- intermetallic Ca3In4Sn (space group #63): r2SCAN elastic constant (C11) 64.1 GPa, elastic constant (C12) 33.7 GPa, elastic constant (C13) 28.8 GPa, elastic constant (C22) 76.3 GPa, elastic constant (C23) 22.2 GPa, elastic constant (C33) 71.6 GPa
- dehydroxylated pyrophyllite (Al2Si4O11) (space group P-1): r2SCAN+rVV10 electron mass (at 31° from the normal to the ac plane) 0.49 m_e, electron mass (at 29° from a) 0.50 m_e, electron mass (at 10° from the normal to the ab plane) 0.55 m_e
- intermetallic Pd9Au2In (space group #123): r2SCAN calculated band gap with spin-orbit coupling 0.00 eV
- intermetallic Sc2Pd2Ga (space group #71): r2SCAN plasma frequency 4.27 eV, rms Fermi velocity 4.68 ×10⁵ m/s, resistivity times mean free path 13.5 ×10⁻¹⁶ Ω m², lowest plasma frequency 2.17 eV, highest plasma frequency 5.41 eV, resistivity times mean free path along best axis 9.82 ×10⁻¹⁶ Ω m²
- intermetallic Ni2CuGa (space group #225): r2SCAN formation energy -0.24 eV per atom
- Y4MnOS6 (space group P63mc): r2SCAN field gradient Vzz (Mn) 0.56 ×10²¹ V/m², field gradient's asymmetry (Mn) 0.00, quadrupole coupling size (Mn) 4.48 MHz, highest NQR line (Mn) 1.34 MHz, field gradient Vzz (O) 0.70 ×10²¹ V/m², field gradient's asymmetry (O) 0.00
- intermetallic Ba11Bi10 (space group #139): r2SCAN+rVV10 density 6.92 g/cm³
- cobalt tin telluride Co2Sn3Te3 (space group #148): r2SCAN elastic constant (C15) -0.6 GPa